{"formula": "HF/HCOOH at 175 °C and 3000 Pa", "xc": "PBE-D3", "remark": "the pressure is the additive's, beside 1,000 Pa of HF", "share of the nitride etch rate (ER) from the helper molecule": 0.98, "co-reactant-assisted TS energy on oxide [eV]": 0.03, "log₁₀ of the etch rate R_nitride in nm·min⁻¹": 1.26, "log₁₀(selectivity for nitride)": 5.91}
{"formula": "HF with O=C(O)C(F)(F)C(F)(F)F as an additive (temperature 222 °C, pressure 20000 Pa)", "xc": "B3LYP-D3(BJ) saddle energies with OrbMol vibrations in Eyring rates", "remark": "the pressure is the additive's, beside 1,000 Pa of HF", "share of the nitride etch rate (ER) from the helper molecule": 0.99, "log₁₀ of the etch rate R_nitride in nm·min⁻¹": -0.84, "log₁₀(selectivity for nitride)": 5.46}
{"formula": "HF with O=C(O)C1(F)CC1 as an additive (temperature 200 °C, pressure 10000 Pa)", "xc": "B3LYP-D3(BJ) saddle energies with OrbMol vibrations in Eyring rates", "remark": "the pressure is the additive's, beside 1,000 Pa of HF", "share of the nitride etch rate (ER) from the helper molecule": 0.99, "log₁₀ of the etch rate R_nitride in nm·min⁻¹": -1.19, "log₁₀(selectivity for nitride)": 5.40}
{"formula": "HF in the presence of CC(F)(F)C(=O)O at a temperature of 145 °C and a pressure of 3000 Pa", "xc": "B3LYP-D3(BJ) saddle energies with OrbMol vibrations in Eyring rates", "remark": "the pressure is the additive's, beside 1,000 Pa of HF", "share of the nitride etch rate (ER) from the helper molecule": 0.98, "log₁₀ of the etch rate R_nitride in nm·min⁻¹": -1.21, "log₁₀(selectivity for nitride)": 7.10}